Calculated properties

Calculations on Cu11O8(AsO4)2 (P-1) with r2SCANh yield a theoretical least direct gap of 1.54 eV, a density of 5.89 g/cm³ and an energy above competing phases of 37 meV/atom. With r2SCAN, we obtain for LiSm$_{2}$YTe$_{5}$ (Fddd, orthorhombic) (remark: 4f levels left out) a theoretical least direct gap of 1.01 eV. Calculations on CeTm$_{2}$O$_{4}$ (C2/m, monoclinic) with r2SCAN+U (remark: 4f levels left out) yield a theoretical least direct gap of 1.20 eV. With r2SCAN, we obtain for PdZrO$_{3}$ (P-1, triclinic) a theoretical least direct gap of 1.47 eV. With r2SCAN, we obtain for Ge$_{2}$WO$_{5}$ (Cc, monoclinic) a theoretical least direct gap of 2.21 eV. With HSE06, we obtain for Ag$_{2}$MgSnS$_{4}$ (P-42m, tetragonal) a theoretical least direct gap of 1.59 eV and a theoretical band gap with spin-orbit coupling of 1.58 eV. Calculations on Zn3PoO6 (R3) with HSE06 yield a theoretical least direct gap of 1.63 eV. Calculations on ordered K$_{0.5}$Na$_{0.5}$NbO$_{2}$ (P-3m1, trigonal) with HSE06 yield a theoretical least direct gap of 2.34 eV and a theoretical band gap with spin-orbit coupling of 2.12 eV. Calculations on MgPtMoO$_{6}$ (P-1, triclinic) with r2SCAN yield a theoretical least direct gap of 0.40 eV. With PBE0, we obtain for CuMnFeO$_{4}$ (P4$_{1}$22, tetragonal) a theoretical least direct gap of 3.55 eV, a density of 5.27 g/cm³ and an energy above competing phases of -17 meV/atom. Calculations on Ba2Sr3O5 (P-1) with r2SCAN yield a theoretical least direct gap of 3.16 eV. Calculations on Ca$_{2}$TaWO$_{6}$ (P2$_{1}$/c, monoclinic) with HSE06 yield a theoretical least direct gap of 1.60 eV. In experiments on LiF (Fm-3m), the band gap is 14.0 eV (rock-salt, approximate). With HSE06, we obtain for LiF (lithium fluoride) a theoretical least direct gap of 11.67 eV. With r2SCAN+rVV10, we obtain for BiMoSbSe$_{5}$ (P1, triclinic) a theoretical least direct gap of 0.54 eV. Calculations on Tc$_{2}$OBr$_{2}$Cl$_{4}$ (C2/m, monoclinic) with HSE06 yield a theoretical least direct gap of 1.67 eV. Calculations on Ag4RuO5 (P-1) with HSE06 yield a theoretical least direct gap of 1.36 eV and a density of 7.06 g/cm³. Calculations on V$_{2}$MoO$_{8}$ (P2$_{1}$/m, monoclinic) with HSE06 yield a theoretical least direct gap of 3.33 eV. With r2SCANh, we obtain for CuOsO3 (I4122) a theoretical least direct gap of 0.54 eV and a density of 7.94 g/cm³. Calculations on Bi$_{3}$SbTe$_{6}$ (C2/m, monoclinic) with HSE06+D3 yield a theoretical least direct gap of 0.51 eV and a density of 7.87 g/cm³. With r2SCAN+rVV10, we obtain for Fe2SiO3Se (P21/c) a theoretical least direct gap of 0.60 eV. Calculations on BiSb$_{2}$Se$_{5}$ (C2/m, monoclinic) with r2SCAN+rVV10 yield a theoretical least direct gap of 0.54 eV. Calculations on NiCrO$_{2}$ (P2$_{1}$/m, monoclinic) with r2SCAN+U yield a theoretical least direct gap of 0.82 eV. Calculations on Fe$_{2}$ScIrO$_{6}$ (P-3m1, trigonal) with HSE06 yield a theoretical least direct gap of 1.27 eV. Calculations on Nd2TiVO6 (C2/c) with HSE06 (remark: 4f levels left out) yield a theoretical least direct gap of 1.57 eV. Calculations on HfNb$_{2}$O$_{7}$ (P2$_{1}$/c, monoclinic) with r2SCAN+rVV10 yield a theoretical least direct gap of 3.36 eV. With HSE06, we obtain for CrCl$_{2}$ (chromium(II) chloride) (Pnnm, orthorhombic) a theoretical least direct gap of 3.52 eV. With HSE06, we obtain for Be2B2O5 (C2) a theoretical least direct gap of 9.27 eV. With HSE06, we obtain for PbGe2O6 (P321) a theoretical least direct gap of 1.88 eV. With HSE06, we obtain for Cs$_{2}$Ag$_{4}$CdFe$_{6}$F$_{26}$ (Cm, monoclinic) a theoretical least direct gap of 2.22 eV. Calculations on Ag$_{2}$BiIO$_{6}$ (P-1, triclinic) with HSE06 yield a theoretical least direct gap of 2.42 eV. With HSE06, we obtain for MgAl2Se4 (I-4) a theoretical least direct gap of 3.72 eV and a theoretical band gap with spin-orbit coupling of 3.60 eV. With r2SCAN, we obtain for BaMgSn$_{2}$Se$_{6}$ (Pccn, orthorhombic) (non-spin-polarized) a theoretical least direct gap of 1.72 eV.